Compound	Symmetry	System	Functional	Result
tetragonal ScCo₄Al₃	P4/mmm, #123	neutral V_Al center (site 3 of 3), 32 atoms/cell	r2SCAN meta-GGA	mean outward relaxation of the nearest neighbours around the defect -0.017 Å; maximum atomic displacement in the host lattice 0.045 Å
monoclinic Ni₂Al₉	P2₁/c, #14	neutral V_Ni center, 44 atoms/cell	r2SCAN meta-GGA	mean outward relaxation of the nearest neighbours around the defect -0.056 Å; maximum atomic displacement in the host lattice 0.159 Å
MnRh2TeO8	P2/m	neutral Mn-on-Rh antisite, 24-atom cell	r2SCAN meta-GGA	mean outward relaxation of the nearest neighbours around the defect -0.060 Å; maximum atomic displacement in the host lattice 0.129 Å
V3FeGaSe8	R3m	neutral Se vacancy (next to 1 Fe, 1 Ga and 2 V), 26-atom cell	r2SCAN meta-GGA	mean outward relaxation of the nearest neighbours around the defect 0.026 Å; maximum atomic displacement in the host lattice 0.380 Å
tetragonal MgRuFeP₂	I-4m2, #119	neutral V_Ru center, 25 atoms/cell	r2SCAN meta-GGA	mean outward relaxation of the nearest neighbours around the defect -0.143 Å; maximum atomic displacement in the host lattice 0.145 Å
NbPd9Al2	P4/mmm	neutral Nb vacancy, 48-atom cell	r2SCAN meta-GGA	mean outward relaxation of the nearest neighbours around the defect 0.013 Å
monoclinic Ge₈SSe₃Te₄	Pm, #6	neutral V_Ge center (site 4 of 8), 32 atoms/cell	r2SCAN+rVV10	mean outward relaxation of the nearest neighbours around the defect -0.004 Å; maximum atomic displacement in the host lattice 0.397 Å
CdZn5S5Se	R3	neutral Se-on-S antisite (site 3 of 3), 48-atom cell	HSE06 hybrid DFT	mean outward relaxation of the nearest neighbours around the defect 0.087 Å; maximum atomic displacement in the host lattice 0.087 Å
hexagonal Y₆PtIn₂	P-62m, #189	neutral V_In center, 27 atoms/cell	r2SCAN meta-GGA	mean outward relaxation of the nearest neighbours around the defect -0.098 Å; maximum atomic displacement in the host lattice 0.381 Å
rhombohedral Ta₃TiVC₅	R3m, #160	neutral v_Ta center (site 2 of 3), 40 atoms/cell	r2SCAN meta-GGA	mean outward relaxation of the nearest neighbours around the defect 0.042 Å; maximum atomic displacement in the host lattice 0.161 Å
Pt2Cu5Ge	Pbam	neutral Ge vacancy, 32-atom cell	r2SCAN meta-GGA	mean outward relaxation of the nearest neighbours around the defect -0.045 Å; maximum atomic displacement in the host lattice 0.108 Å
orthorhombic Ag₅Al	Pmmn, #59	neutral V_Ag center (site 2 of 3), 24 atoms/cell	r2SCAN meta-GGA	mean outward relaxation of the nearest neighbours around the defect -0.040 Å; maximum atomic displacement in the host lattice 0.114 Å
In8P6AsSb	Amm2	neutral In vacancy (next to 1 As, 2 P and 1 Sb), 32-atom cell	r2SCAN meta-GGA	mean outward relaxation of the nearest neighbours around the defect -0.636 Å; maximum atomic displacement in the host lattice 2.268 Å
rhombohedral Nb₃W₄	R-3m, #166	neutral W_Nb center (next to 4 Nb and 4 W), 28 atoms/cell	r2SCAN meta-GGA	mean outward relaxation of the nearest neighbours around the defect -0.016 Å; maximum atomic displacement in the host lattice 0.021 Å
tetragonal La₂Pd₄GaAs₃	P-4m2, #115	neutral Ga_La center, 30 atoms/cell	r2SCAN meta-GGA	mean outward relaxation of the nearest neighbours around the defect -0.007 Å; maximum atomic displacement in the host lattice 0.090 Å
cubic MgTaRuCo	F-43m, #216	neutral Ru_Mg center, 32 atoms/cell	DFT (PBEsol)	mean outward relaxation of the nearest neighbours around the defect 0.013 Å; maximum atomic displacement in the host lattice 0.039 Å
monoclinic NaTlS₃	Cm, #8	neutral V_Tl center, 30 atoms/cell	DFT (PBEsol)	mean outward relaxation of the nearest neighbours around the defect 0.127 Å; maximum atomic displacement in the host lattice 0.396 Å
tetragonal LaNiAgSi₂	P4/nmm, #129	neutral V_La center, 30 atoms/cell	r2SCAN meta-GGA	mean outward relaxation of the nearest neighbours around the defect -0.051 Å; maximum atomic displacement in the host lattice 0.178 Å
Hf4GaSnN2	P-6m2	neutral Ga-on-Hf antisite (site 1 of 2), 32-atom cell	r2SCAN meta-GGA	mean outward relaxation of the nearest neighbours around the defect 0.161 Å; maximum atomic displacement in the host lattice 0.169 Å
orthorhombic Y₅Ni₂Bi	Fmmm, #69	neutral Ni_Y center (14-fold site), 32 atoms/cell	r2SCAN meta-GGA	mean outward relaxation of the nearest neighbours around the defect -0.128 Å; maximum atomic displacement in the host lattice 0.326 Å
monoclinic Y₃Mn₂Ge₇	P2/m, #10	neutral V_Ge center (site 3 of 4), 24 atoms/cell	DFT (PBEsol)	mean outward relaxation of the nearest neighbours around the defect -0.051 Å; maximum atomic displacement in the host lattice 0.082 Å
orthorhombic TiTaNi₂Si₂	Amm2, #38	neutral V_Ti center, 24 atoms/cell	r2SCAN meta-GGA	mean outward relaxation of the nearest neighbours around the defect -0.061 Å; maximum atomic displacement in the host lattice 0.264 Å
InGa5P2As4	Pmm2	neutral Ga-on-P antisite (site 2 of 2), 24-atom cell	r2SCAN meta-GGA	mean outward relaxation of the nearest neighbours around the defect 0.069 Å; maximum atomic displacement in the host lattice 0.074 Å
hexagonal CaPdO₃	P6₃22, #182	neutral V_Pd center, 30 atoms/cell	r2SCAN meta-GGA	mean outward relaxation of the nearest neighbours around the defect 0.128 Å; maximum atomic displacement in the host lattice 0.168 Å
monoclinic Mg₃Hf₂TaN₆	C2/m, #12	neutral V_Mg center (site 2 of 2), 36 atoms/cell	r2SCAN meta-GGA	mean outward relaxation of the nearest neighbours around the defect 0.092 Å; maximum atomic displacement in the host lattice 0.126 Å
monoclinic ordered In₀.₁₂₅Al₀.₈₇₅N	Cm, #8	neutral V_Al center (site 1 of 5), 32 atoms/cell	r2SCAN meta-GGA	mean outward relaxation of the nearest neighbours around the defect 0.240 Å; maximum atomic displacement in the host lattice 0.289 Å
rhombohedral Hf₂Ti₂VN₅	R-3m, #166	neutral Hf_V center, 40 atoms/cell	r2SCAN meta-GGA	mean outward relaxation of the nearest neighbours around the defect 0.052 Å; maximum atomic displacement in the host lattice 0.100 Å
monoclinic Ag₂SnSb	P2₁/m, #11	neutral Sn_Ag center (site 1 of 2), 32 atoms/cell	r2SCAN meta-GGA	mean outward relaxation of the nearest neighbours around the defect 0.133 Å; maximum atomic displacement in the host lattice 0.308 Å
monoclinic Rb₃KCu₂P₂	Pm, #6	neutral V_Rb center (site 3 of 3), 32 atoms/cell	r2SCAN meta-GGA	mean outward relaxation of the nearest neighbours around the defect -0.082 Å; maximum atomic displacement in the host lattice 0.738 Å
trigonal Y₃PBi₂	P-3m1, #164	neutral P_Bi center, 24 atoms/cell	r2SCAN meta-GGA	mean outward relaxation of the nearest neighbours around the defect -0.157 Å; maximum atomic displacement in the host lattice 0.165 Å
monoclinic Pb₇STe₆	C2/m, #12	neutral V_Pb center (site 3 of 4), 42 atoms/cell	r2SCAN meta-GGA	mean outward relaxation of the nearest neighbours around the defect 0.138 Å; maximum atomic displacement in the host lattice 0.285 Å
RbCa2Cl5	Immm	neutral Cl vacancy (3-fold site), 32-atom cell	HSE06 hybrid DFT	mean outward relaxation of the nearest neighbours around the defect -0.012 Å; maximum atomic displacement in the host lattice 0.153 Å